According to mBEEF, tetragonal Cu2InAlS4 (copper indium aluminum sulfide) in I-42m ([001] axis strained uniaxially by -4.5%) has a computed energy gap of 0.97 eV.
According to evGW0@r2SCAN, trigonal Rb2LiIrI6 (rubidium lithium iridium iodide) in P-3m1 has a computed energy gap of 3.42 eV.
At the SOGGA level, orthorhombic CdGeAsP in I2_12_12_1 shows a maximum zone-centre vibrational frequency of the computational cell of 358.5 1/cm.
At the DFT-LDA level, rhombohedral In6NP4As in R3 (-1% equibiaxial strain in (0001)) shows a cell volume per atom of 23.0 Å³/atom.
According to TM, rhombohedral Al5N3P2 in R3m has a density of electronic states g(E) within roughly 0.2 eV on either side of the Fermi level of 0.083 states/eV per atom.
According to HSE06 hybrid DFT, trigonal Al2BP3 in P3m1 ((0001) in-plane biaxial strain of -1.5%, no out-of-plane cell relaxation) has a computed Eg^dir of 2.267 eV.
According to r2SCAN meta-GGA, orthorhombic Mg2SiTe2Se2 in Fmm2 has a harmonic average of the effective mass of holes over crystal directions of 0.833 mₑ, a maximum zone-centre vibrational frequency of the computational cell of 411.5 1/cm and a ΔE_mix vs. I-42m Mg2SiSe4 and I-42m Mg2SiTe4 of 8.673 meV per atom.
At the rVV10 level, monoclinic Te5Se3O16 in Pm shows a maximum zone-centre vibrational frequency of the computational cell of 819.3 1/cm.